Calculated properties

crystal & space group & functional & result \\
\hline
C$_{5}$NbZr$_{4}$ & No. 12 & r²SCAN & net spin moment 0.00 μ_B/atom \\
AgZn2AlTe4 & I-42m & Boltzmann equation in r2SCAN & r2SCAN BTE coherent share of κ$_{lat}$ at 300 K 1.84 %; κ$_{ph}$ anisotropy ratio (max/min, 300 K, r2SCAN-BTE) 1.12; lowest principal lattice thermal conductivity at 300 K from the phonon Boltzmann equation with r2SCAN force constants 4.17 W/(m·K); mean phonon Γ/ω (r2SCAN, 300 K) 1.3 %; orientationally averaged κ$_{lat}$ at 300 K from r2SCAN 4.5 W/(m·K) \\